Simulation summary

Sc3Ag2Al [P-3m1]; PET-OMAD-S (machine-learned potential); lowest optical phonon frequency at Γ (imaginary shown as negative) 63.69 cm^-1
ZrSe5 [Cmcm], under uniaxial strain of -1.6% in the [001] direction; PET-OMAD-S+D3(BJ) (machine-learned potential); lowest optical phonon frequency at Γ (imaginary shown as negative) 31.73 cm^-1